DFT results

Calculations on the reaction C3H9OSi* + H2 → C3H10OSi + H* at a full inhibitor layer of (dimethylamino)trimethylsilane (bound by SiMe3(NMe2) + H* → SiC3H9* + C2H7N; 2.7 per nm²) on amorphous MoO3 with 4.1 × 10¹⁴ OH/cm² (model of Mo native oxide) (surface cell area 1.46 nm²) with r2SCAN+rVV10 (remark: this method missed its lab check on layers' densities and losses; one patch of a glass that a learned potential made) yield a reaction energy from the separated reactants to the adsorbed products of 0.82 eV, a ΔEr for non-interacting reactants going to non-interacting products of 1.48 eV and a desorption energy of the gaseous by-product of 0.66 eV.
With HSE06-D3(BJ)//r2SCAN+rVV10, we obtain for the etch step (*O)3Si(OH) + H2O(g) → (*O)2Si(OH)2 + *OH (H2O breaking the Si-O back bond) on a-SiO2 slab carrying 1.4 free OH per nm² of surface (reaction site: Si, initial bonds to O: 1.62, 1.64, 1.64 and 1.66 Å, bond broken: 1.66 Å, cell area: 1.45 nm²) (remark: not checked against measurements; one patch of a glass that a learned potential made; one site of one small amorphous model; other bonds change too; the surface is metastable, as it has a lower form) a reaction energy ΔEr (product relative to isolated reactants) of -1.92 eV.
Calculations on CHNH(ads) → CH(ads) + NH(ads) on Co(0001) with RPBE//rev-vdW-DF2 (remark: not checked against measurements) yield a ΔE_rxn (species adsorbed separately) of -0.37 eV.
With rev-vdW-DF2//r2SCAN+rVV10, we obtain for the reaction CHO2* → CHO* + O* at a full inhibitor layer of HCOOH (bound by HCOOH → CHO2* + ½ H2; 7.6 per nm²) on clean (0001) facet of Ru (surface cell area 1.57 nm²) (remark: r2SCAN+rVV10 missed its lab check on layers' densities and losses; the products may lie far above their lowest places) an energy change of reaction, with the products still adsorbed of 1.90 eV.
Calculations on dissociation of adsorbed CH3C into adsorbed CH2C and an adsorbed H atom on Si-terminated MnP-type RhSi(011) (axes b < a < c) with optB88-vdW//rev-vdW-DF2 (remark: not checked against measurements) yield a ΔE_rxn (species adsorbed separately) of -0.03 eV.
With HSE06-D3(BJ)//r2SCAN+rVV10, we obtain for the etch step HF(g) → F (on 2 Sr) + H (on 1 OH) (HF splitting its H-F bond, starting over Sr and O) on hydroxylated tetragonal SrTiO3(001), SrO-ended, with 3.3 OH that bridge two Sr and 3.3 lattice OH per nm² (1.21 nm² supercell) (remark: not checked against measurements; the surface is metastable, as it has a lower form) a ΔE from the separated reactants to the product of -1.33 eV and a ΔE_rxn for the same dissociation from isolated reactants to the lowest-energy product located (not necessarily the bonding shown in the equation) of -1.82 eV.
With rev-vdW-DF2//r2SCAN+rVV10, we obtain for the etch step *ZrF5 + HCl(g) → *ZrF5-Cl + H (on 1 O) (HCl splitting its H-Cl bond) on fluorinated monoclinic ZrO2(-111), with 18.0 F per nm² (1.33 nm² cell) (remark: not checked against measurements; a surface atom is also pulled from its site; other bonds change too; the product isn't quite the equation's; the surface is metastable, as it has a lower form) a reaction energy ΔEr (product relative to isolated reactants) of 0.83 eV.
With RPBE//r2SCAN+rVV10, we obtain for the etch step *AlF3 + HF(g) → *AlF3-F + H (on 1 O) (HF splitting its H-F bond) on fluorinated α-Al2O3(1-102), with 8.2 terminal F and 8.2 bridging F per nm² (cell area 1.22 nm²) (remark: not checked against measurements; a surface atom is also pulled from its site; other bonds change too; the product isn't quite the equation's; the surface is metastable, as it has a lower form) a reaction energy ΔEr (product relative to isolated reactants) of -1.13 eV.
With HSE06-D3(BJ)//r2SCAN+rVV10, we obtain for the etch step (*Si)2(*SiCl)GeCl + Cl(g) → Ge-Cl-Si, with the radical bridging the two atoms whose bond has parted (Cl• breaking the Ge-Si dimer bond, from the Ge side) on Si0.5Ge0.5(100)-(2×1), with one Cl on each dimer atom (one Ge at the site coordinated before the step to Cl at 2.16 Å and Si at 2.40, 2.41 and 2.46 Å, 1.22 nm² simulation cell) (remark: not checked against measurements; its electronic state is in doubt; one random arrangement of the alloy; other bonds change too; without the halogen atom's spin-orbit coupling) a ΔE from the separated reactants to the product of -1.40 eV.
With rev-vdW-DF2, we obtain for the reaction W(CH3C(CH2)(CH3)N)((CH3)3CN)* → W((CH3)3CN)* + CH3C(CH2)(CH3)N* on Si-terminated tetragonal WSi2(112) (remark: this method puts whole depositions too far uphill) a ΔE_rxn (species adsorbed separately) of 0.20 eV.
Calculations on SiF(CH3)2(ads) → SiFCH3(ads) + CH3(ads) on Mo(110) with rev-vdW-DF2 (remark: not checked against measurements) yield a ΔE_rxn (species adsorbed separately) of -0.28 eV.
With optB88-vdW//rev-vdW-DF2, we obtain for SiF3CH3(ads) → CH3(ads) + SiF3(ads) on C54-phase TiSi2(111) with Si termination (remark: not checked against measurements) a ΔE_rxn (species adsorbed separately) of 0.15 eV.
With optB88-vdW//rev-vdW-DF2, we obtain for the reaction Ir(EtCp)(cod)* → Ir(cyclo[C(CHCH3)CHCHCHCH])(cod)* + H* on Ir(211) (cod: 1,5-cyclooctadiene) (remark: this method puts whole depositions too far uphill) a ΔE_rxn (species adsorbed separately) of -0.95 eV.
With rev-vdW-DF2, we obtain for CH2NH_ads → CHNH_ads + H_ads on silicon-terminated CoSi2(111) (remark: not checked against measurements) a ΔE_rxn (species adsorbed separately) of 0.10 eV.
With rev-vdW-DF2, we obtain for SiHF3_ads → SiF3_ads + H_ads on silicon-terminated Mo5Si3(110) (remark: not checked against measurements) a ΔE_rxn (species adsorbed separately) of -1.08 eV.
Calculations on SiClF* dissociation to SiCl* and F* on NiSi(010) with mixed Ni/Si termination (indexed with b < a < c) with RPBE//rev-vdW-DF2 (remark: not checked against measurements) yield a ΔE_rxn (species adsorbed separately) of -0.41 eV.